wurtzite-type ZnO with strontium substituted on 8.33% of the cation sites, stress-free, one quasi-random Zn44Sr4O48 cell, single domain by LDA (remark: the same calculation in r2SCAN+rVV10 missed its lab check) -> piezoelectric modulus d33 15.0 pm/V, piezoelectric modulus d31 -7.4 pm/V, piezoelectric modulus d15 -14.7 pm/V, clamped-film piezoelectric coefficient d33,f along c 6.64 pm/V
polar orthorhombic (Pca21) Hf0.5Zr0.5O2 with La on 6.25% of the cation sites, compensating vacancies on 1.56% of the O sites and uncompensated vacancies on 3.12% of the O sites, stress-free, one quasi-random Hf15Zr15La2O61 cell, single domain, axis 1 the long one and 3 along the polarization as counted from fluorite by HSE06 (remark: not checked against measurements) -> piezoelectric modulus d33 -2.4 pm/V, piezoelectric modulus d31 -3.4 pm/V, piezoelectric modulus d32 -2.3 pm/V, piezoelectric modulus d15 -4.8 pm/V, piezoelectric modulus d24 5.2 pm/V, clamped-film piezoelectric coefficient d33,f along c -4.08 pm/V
wurtzite Al0.75Sc0.25N with Zn on 4.17% of the cation sites and Si on 4.17% of the cation sites, stress-free, one quasi-random Al32Sc12Si2Zn2N48 cell, single domain by r2SCAN+rVV10 (remark: this method missed its lab check) -> piezoelectric modulus d33 14.3 pm/V, piezoelectric modulus d31 -5.3 pm/V, piezoelectric modulus d15 -2.8 pm/V, clamped-film piezoelectric coefficient d33,f along c 8.78 pm/V
wurtzite-type Al0.83Sc0.17N with indium substituted on 8.33% of the cation sites, stress-free, one quasi-random Al36Sc8In4N48 cell, single domain by r²SCAN (remark: the same calculation in r2SCAN+rVV10 missed its lab check) -> piezoelectric modulus d33 9.4 pm/V, piezoelectric modulus d31 -3.7 pm/V, piezoelectric modulus d15 -3.0 pm/V, clamped-film piezoelectric coefficient d33,f along c 6.25 pm/V
wurtzite GaN alloyed with Mg and Ta at 25% and 12.5% of the cation sites, respectively, stress-free, one quasi-random Ga30Mg12Ta6N48 cell, single domain by GGA-PBEsol (remark: the same calculation in r2SCAN+rVV10 missed its lab check) -> piezoelectric modulus d33 7.5 pm/V, piezoelectric modulus d31 -3.0 pm/V, piezoelectric modulus d15 -3.6 pm/V, clamped-film piezoelectric coefficient d33,f along c 5.08 pm/V
wurtzite AlN doped with Zr (18.8% of cation sites), charge-compensated by cation vacancies (6.25% of cation sites), stress-free, one quasi-random Al36Zr9N48 cell, single domain by r2SCAN+rVV10 (remark: this method missed its lab check) -> piezoelectric modulus d33 11.1 pm/V, piezoelectric modulus d31 -4.2 pm/V, piezoelectric modulus d15 -3.2 pm/V, clamped-film piezoelectric coefficient d33,f along c 7.43 pm/V
polar o-Hf0.5Zr0.5O2 with 6.25% of the cations replaced by Cd and 3.12% of the O sites left vacant as compensation, stress-free, one quasi-random Hf15Zr15Cd2O62 cell, single domain, axis 1 the long one and 3 along the polarization as counted from fluorite by GGA-PBEsol (remark: not checked against measurements) -> piezoelectric modulus d33 -1.6 pm/V, piezoelectric modulus d31 -1.3 pm/V, piezoelectric modulus d32 -3.0 pm/V, piezoelectric modulus d15 -1.4 pm/V, piezoelectric modulus d24 8.1 pm/V, clamped-film piezoelectric coefficient d33,f along c -3.07 pm/V
polar orthorhombic (Pca21) Hf0.5Zr0.5O2 with Si on 9.38% of the cation sites, stress-free, one quasi-random Zr15Hf14Si3O64 cell, single domain, axis 1 the long one and 3 along the polarization as counted from fluorite by r2SCAN+rVV10 (remark: not checked against measurements; uncertain, as one strain is very soft; functionals disagree widely) -> piezoelectric modulus d33 -9.1 pm/V
polar orthorhombic (Pca21) ZrO2 with Zn on 3.12% of the cation sites and W on 3.12% of the cation sites, stress-free, one quasi-random Zr30ZnWO64 cell, single domain, axis 1 the long one and 3 along the polarization as counted from fluorite by GGA-PBEsol (remark: not checked against measurements) -> piezoelectric modulus d33 -2.5 pm/V, piezoelectric modulus d31 -4.3 pm/V, piezoelectric modulus d32 -3.0 pm/V, piezoelectric modulus d15 -3.8 pm/V, piezoelectric modulus d24 9.5 pm/V, clamped-film piezoelectric coefficient d33,f along c -4.72 pm/V
hexagonal wurtzite AlN containing indium on 25% of cation sites, arranged as whole columns along [0001], stress-free, Al36In12N48 cell, single domain by GGA-PBEsol (remark: the same calculation in r2SCAN+rVV10 missed its lab check) -> piezoelectric modulus d33 6.0 pm/V, piezoelectric modulus d31 -2.7 pm/V, piezoelectric modulus d15 -4.3 pm/V, clamped-film piezoelectric coefficient d33,f along c 4.29 pm/V
polar orthorhombic (Pca21) HfO2 with Ti on 3.12% of the cation sites, stress-free, one quasi-random Hf31TiO64 cell, single domain, axis 1 the long one and 3 along the polarization as counted from fluorite by LDA (remark: not checked against measurements) -> piezoelectric modulus d33 -2.5 pm/V, piezoelectric modulus d31 -1.8 pm/V, piezoelectric modulus d32 -1.9 pm/V, piezoelectric modulus d15 -2.1 pm/V, piezoelectric modulus d24 7.7 pm/V, clamped-film piezoelectric coefficient d33,f along c -3.71 pm/V
wurtzite ZnO with La on 12.5% of the cation sites and compensating vacancies on 6.25% of the cation sites, stress-free, one quasi-random Zn39La6O48 cell, single domain by HSE06 (remark: the same calculation in r2SCAN+rVV10 missed its lab check; uncertain, as one strain is very soft) -> piezoelectric modulus d33 12.5 pm/V, piezoelectric modulus d31 -5.9 pm/V, piezoelectric modulus d15 -12.7 pm/V